DFT results

At the r2SCAN + dilute-defect thermodynamics level, titanium silicide (TiSi2) [Cmcm, #63] (off-stoichiometric, +0.2 at.% Ti) (remark: this method missed its lab check on diffusion in compounds; a lower path may exist) shows an apparent activation energy of b-axis diffusion at 300 °C, Ti vacancy mechanism, formation plus migration of 9.20 eV, a total effective activation energy along b for diffusion by vacancy pairs (divacancies) at 300 °C, formation plus migration of 5.95 eV and an effective Arrhenius activation energy at 300 °C for interstitial diffusion of Ti along [010], defect formation included of 6.82 eV.

At the r2SCAN + dilute-defect thermodynamics level, Al2Ti [Cmmm] (0.2 at.% excess Ti, with the a axis shorter than b) (remark: this method missed its lab check on diffusion in compounds; a lower path may exist; uses lower magnetic states in which it wasn't relaxed) shows an E_a,eff for V_Ti-mediated diffusion along [001] at 300 °C (formation + migration) of 5.63 eV and an effective diffusion activation energy parallel to c at 300 °C, divacancy mechanism, including formation and migration terms of 5.25 eV.